1. Ba4V3O10 (Fmm2): PBE+U calculated k-mesh bandgap (can be wider than the actual bandgap, values under 0.1 eV given as 0) 0.46 eV
2. SrSb$_{2}$V$_{2}$O$_{9}$ (Aea2): DFT (r2SCAN) calculated k-mesh bandgap (can be wider than the actual bandgap, values under 0.1 eV given as 0) 2.11 eV
3. W$_{5}$V$_{5}$Si$_{6}$ (Cm): DFT (PBE) calculated k-mesh bandgap (can be wider than the actual bandgap, values under 0.1 eV given as 0) 0.00 eV
4. Cr$_{4}$Sb$_{2}$O$_{9}$ (Pbam): DFT (r2SCAN) calculated k-mesh bandgap (can be wider than the actual bandgap, values under 0.1 eV given as 0) 0.24 eV